DFT results

r2SCAN meta-GGA gives IrAg₂F₆ (C2/m, No. 12) (remark: In frozen waves, with the same functional and other k-points, the mode nearest to the one at 582i cm⁻¹ lies at 556i, so that frequency is doubtful) a percent a-axis strain at 1% volumetric strain of -0.06, a Δb/b (%) per 1% ΔV/V of 0.22 and a % change in c per 1% change in cell volume of 0.82. HSE06 hybrid DFT predicts that hexagonal Na₃P has an electronic dielectric constant of 6.42, a n of 2.53, a n_max − n_min of 0.019, a R (below E_g) of 0.189 and an electronic polarizability of 14.2 Å³ per formula unit. r2SCAN meta-GGA gives BaAl4Sb2O12 (I4/m) an α_V/3 at 100 K of 2.0 ppm/°C, an α_V/3 at 200 K of 4.3 ppm/°C, an α_V/3 at 300 K of 5.9 ppm/°C, an α_V/3 at 400 K of 6.8 ppm/°C, an α_V/3 at 500 K of 7.4 ppm/°C and an α_V/3 at 700 K of 7.9 ppm/°C. r²SCAN+U predicts that Ga₂Mn₃O₈ (C2/m, No. 12) has a specific heat capacity at constant volume c_V (T = 298 K) of 0.544 J g⁻¹ K⁻¹.